| formula | space group | system | functional | remark | result |
|---|---|---|---|---|---|
| pentafluorophenylsilver (AgC6F5) | Cmcm | - | rev-vdW-DF2 | - | calculated band gap 2.82 eV |
| Mg2LuSbO6 | R3 | - | LAK | doubtful: the cell isn't fully relaxed | calculated smallest valence-to-conduction band gap at the same k-point 4.399 eV |
| K2Cu2STe | Amm2 | lattice parameters set to Rb2Cu2STe values | HSE06 | - | calculated band gap 2.44 eV |
| infinite-layer CaFeO2 | P4/mmm | - | TPSS | - | average DOS within approximately ±0.2 eV of the Fermi level 0.447 states/eV per atom; average Fermi velocity 3.595 10⁵ m/s; spin polarization near E_F -63.80 %; highest spin magnetic moment among all atomic sites 2.849 Bohr magnetons |
| In3N2Sb | P31m | - | PBEsol | - | average DOS within approximately ±0.4 eV of the Fermi level 0.222 states/eV per atom |
| WIr8 | I4/mmm | - | MVS | - | average DOS within approximately ±0.2 eV of the Fermi level 0.666 states/eV per atom |
| CaCu2Si2 | I4/mmm | - | OFR2 | - | average DOS within approximately ±0.2 eV of the Fermi level 0.304 states/eV per atom |
| Hg2SeTe | C2 | - | PBEsol | - | configurational energy (I-42m ordering taken as zero) 0.967 meV per atom |